Calculated properties

Ir(11-20) [No. 166], 10.8-Å-thick slab / SG4 / density of electronic states g(E) within roughly 0.2 eV on either side of the Fermi level 1.202 states/eV per atom
Zr3Ge2SiN8 [No. 44], v_Ge^×, relative to the pure elements, supercell of 28 atoms / optB86b-vdW (remark: doubtful: it includes the strain energy of another functional's geometry) / defect formation enthalpy ΔH_f 3.16 eV
B2CS [I-42d], (110) surface, 10.2 Å film / HSEsol / electron affinity (EA) 4.24 eV
V2Ru3Ir3 [Pm], neutral Ir vacancy (site 1 of 3), 32-atom cell, from the pure elements / SCAN+rVV10 (remark: doubtful: it includes the strain energy of another functional's geometry) / defect formation enthalpy ΔH_f 3.44 eV
Ca3Pt2In3(10-10) [No. 189], 19.1-Å-thick slab / HSE06 / workfunction 2.88 eV
Ti5TaCo4 [P4/mmm], (110) surface, 6.3 Å film / r2SCAN (remark: doubtful) / E_surf 2.29 J/m²
Zr4CN(110) [No. 109], 8.1-Å-thick slab / HSE06 (remark: doubtful: it includes the strain energy of another functional's geometry) / E_surf 2.46 J/m²
Pb2CdSeTe2 [No. 12], v_Pb^× (next to 1 Se and 5 Te), relative to the pure elements, supercell of 36 atoms / LDA (remark: doubtful) / defect formation enthalpy ΔH_f 1.58 eV
TaNb2VC2(11-20) [No. 156], 9.2-Å-thick slab / mBEEF (remark: doubtful: it includes the strain energy of another functional's geometry) / E_surf 3.10 J/m²
Sc3BiS6 [P21/m] / r2SCAN / computed direct band gap 1.860 eV
WSTe [No. 44], two-dimensional (2D) nanosheet, 2L / r2SCAN+D3(BJ) / VBM depth below vacuum 4.92 eV
Cs2CaSe2 [No. 72] / OFR2 (remark: doubtful: it includes the strain energy of another functional's geometry) / formation energy per atom -1.51 eV per atom
TaPt7 [C2/m], neutral O interstitial, 32-atom cell / r2SCAN / density of electronic states g(E) within roughly 0.4 eV on either side of the Fermi level 0.714 states/eV per atom
Mg2Y3 [P4/mmm] / MEAM (force field) (remark: without LO-TO splitting) / highest Γ-point phonon frequency 195 1/cm
Ti3Pt2NiSi3(010) [No. 44], 12.2-Å-thick slab / HISS (remark: doubtful: it includes the strain energy of another functional's geometry) / E_surf 2.42 J/m²
Ca2TeO5 [No. 15], v_Te^×, relative to the pure elements, supercell of 32 atoms / r2SCAN (remark: doubtful) / defect formation enthalpy ΔH_f 9.64 eV
TaNbMo2(110) [No. 123], 4.5-Å-thick slab / HSEsol+SOC / workfunction 4.63 eV
SrAuP [I-4m2], (100) surface, 8.6 Å film / r2SCAN / workfunction 3.26 eV
Ir2AuTe4 [No. 227], v_Te^×, 56-atom host supercell / HSE06 / density of electronic states g(E) within roughly 0.4 eV on either side of the Fermi level 0.295 states/eV per atom
Be2HgZnSe4 [Cm], (010) surface, 3.9 Å film / HSE06 / VBM depth below vacuum 6.66 eV
ThNiAl(10-10) [No. 189], 12.0-Å-thick slab / MGGAC / computed E_gap 0.00 eV
TaNbSbO7F [No. 38] / SCAN+rVV10 / average volume per atom 11.9 Å3/atom
Nb2Co(101) [No. 140], 3.8-Å-thick slab / r2SCAN+rVV10 / density of electronic states g(E) within roughly 0.2 eV on either side of the Fermi level 1.190 states/eV per atom
Pt7Ni5 [No. 10], v_Pt^× (next to 7 Ni and 5 Pt), 24-atom host supercell, Pt-rich regime / PBEsol (remark: doubtful: it relaxed to a cell whose proportions differ from the given one's by over 8%) / defect formation enthalpy ΔH_f 1.64 eV